Calculated properties

Formula, Space group, Case, Functional, Result
IrRbSbO₆, "P312, no. 149", sheared by +5.4% between the [11-20] and [0001] axes, N12, net magnetization 0.3 μB per atom
intermetallic MgCoAgIn, "P-42m, no. 111", cell parameters taken from MgIrAgIn, SCAN+rVV10, theoretical band gap Eg 0.0 eV